Simulation summary

At the HSE06 hybrid DFT level, Pb$_{7}$STe$_{6}$ (No. 2) shows a theoretical widest gap in the density of states around E$_{F}$ of 1.075 eV and a theoretical HOMO-LUMO gap of 1.075 eV. At the GGA-PBEsol level, a ZrPS(100) slab (No. 129) (7.1 Å thick film) shows an electron affinity χ of 4.9 eV. At the HSE06 hybrid DFT level, a V$_{2}$ZnN(11-20) slab (No. 166) (7.1 Å thick film) shows a DOS within ~0.2 eV of E$_{F}$ of 0.335 states/eV per atom. At the SevenNet-l3i5 (machine-learned potential) level, a Rh$_{2}$NiAl$_{4}$(0001) slab (No. 166) (13.3 Å thick film) shows a γ$_{surf}$ of 1.2 J m⁻². At the r2SCAN meta-GGA level, a neutral Sn-site vacancy (VSn) (8-fold site) in NbSn$_{5}$ (No. 51) (tin-rich, 24 atoms/cell) shows an E$_{form}$ of 1.0 eV. At the r2SCAN meta-GGA level, Ba$_{3}$Ru$_{4}$Ga$_{4}$ (No. 121) shows a unit-cell edge length a of 7.918 Å and a cell parameter along the c axis of 7.918 Å. According to rev-vdW-DF2, As substituting for Ge in BaRh2Ge2 (I4/mmm) (10% As) has a DOS within ~0.4 eV of E$_{F}$ of 0.403 states/eV per atom. At the r2SCAN meta-GGA level, a CaAg$_{2}$Se$_{2}$(11-20) slab (No. 164) (8.6 Å thick film) shows an electron affinity χ of 3.6 eV.